Calculated properties

Nb2Rh2B3 (space group No. 15); r2SCAN meta-GGA; net magnetic moment: 0.00 μB per atom
Cs5Ca10Br2Cl2F21 (space group No. 5); r2SCAN meta-GGA; net magnetic moment: 0.00 μB per atom
Sr8Ti7VN16 (space group P4mm); r2SCAN meta-GGA; net magnetic moment: 0.00 μB per atom
GaSi2Sb (space group No. 31); r2SCAN+rVV10; net magnetic moment: 0.00 μB per atom
Sc2VTe5 (space group No. 5); r2SCAN+rVV10; net magnetic moment: 0.00 μB per atom
Eu3Hf3Sb4 (space group No. 162); r2SCAN meta-GGA (remark: the magnetic order is undecided); net magnetic moment: 0.66 μB per atom
Sr2Ga3Si4 (space group I4/mmm); r2SCAN meta-GGA; net magnetic moment: 0.00 μB per atom
HfTi4V6O16 (space group No. 166); r2SCAN+U; net magnetic moment: 0.00 μB per atom